We ran r2SCAN+rVV10 on CsVS2 (space group C2/c) (at 300 K) and found that its median speed (heat carriers along the best direction) is 2.2 km/s and its median lifetime (heat carriers along the best direction) is 2.7 ps.

We ran r²SCAN on S1 Ta2 (space group Pbcm) (600 K) and found that its median speed (heat carriers along the best direction) is 1.6 km/s and its median lifetime (heat carriers along the best direction) is 12 ps.

When NiO2 (space group P63mc) (at 300 K) is calculated with r2SCAN+U+rVV10, the median speed (heat carriers along the best direction) is 4.6 km/s and the median lifetime (heat carriers along the best direction) is 26 ps.

We ran r2SCAN+rVV10 on BiGaTe (space group Pm) (at 600 K) and found that its median speed (heat carriers along the best direction) is 1.1 km/s and its median lifetime (heat carriers along the best direction) is 11 ps.

We ran r²SCAN on B2 C2 Sr1 (space group I4/mcm) (600 K) and found that its median speed (heat carriers along the best direction) is 6.4 km/s and its median lifetime (heat carriers along the best direction) is 1.4 ps.

When Ge2 Se1 Te1 (space group Pm) (300 K) is calculated with r2SCAN+rVV10, the median speed (heat carriers along the worst direction) is 0.94 km/s and the median lifetime (heat carriers along the worst direction) is 4.8 ps.

When Au2 Ba1 Ge1 S4 (space group I222) (300 K) is calculated with r2SCAN+rVV10, the median speed (heat carriers along the worst direction) is 0.96 km/s and the median lifetime (heat carriers along the worst direction) is 15 ps.

When Co1 O2 Se2 Sr2 Zn1 (space group P3m1) (300 K) is calculated with r²SCAN, the median speed (heat carriers along the worst direction) is 1.8 km/s and the median lifetime (heat carriers along the worst direction) is 13 ps.

When Gd2O2Te (space group I4/mmm) (at 600 K) is calculated with r²SCAN, the median speed (heat carriers along the best direction) is 1.9 km/s and the median lifetime (heat carriers along the best direction) is 1.2 ps.

When Sr2ScAlO5 (space group Cmc21) (at 300 K) is calculated with r²SCAN, the median speed (heat carriers along the best direction) is 2.4 km/s and the median lifetime (heat carriers along the best direction) is 4.0 ps.

When La2 O1 S2 (space group Cmc2₁) (600 K) is calculated with r²SCAN, the median speed (heat carriers along the best direction) is 2.1 km/s and the median lifetime (heat carriers along the best direction) is 2.8 ps.

When ScNbO₄ (scandium niobate) (space group C2/m) (300 K) is calculated with r²SCAN, the median speed (heat carriers along the best direction) is 3.0 km/s and the median lifetime (heat carriers along the best direction) is 7.2 ps.

We ran r2SCAN+rVV10 on K2 Mn1 Se2 (space group Ibam) (300 K) and found that its median speed (heat carriers along the worst direction) is 1.3 km/s and its median lifetime (heat carriers along the worst direction) is 10 ps.

We ran r2SCAN+rVV10 on Cr1 P1 S1 Se3 (space group C2/m) (300 K) and found that its median speed (heat carriers along the worst direction) is 1.2 km/s and its median lifetime (heat carriers along the worst direction) is 43 ps.

We ran r²SCAN on Ba1 Cr1 Cu1 Se3 (space group P2₁/m) (300 K) and found that its median speed (heat carriers along the best direction) is 1.5 km/s and its median lifetime (heat carriers along the best direction) is 11 ps.

We ran r2SCAN+rVV10 on Mg4 Rb1 Sb3 (space group P4/mmm) (300 K) and found that its median speed (heat carriers along the worst direction) is 1.4 km/s and its median lifetime (heat carriers along the worst direction) is 30 ps.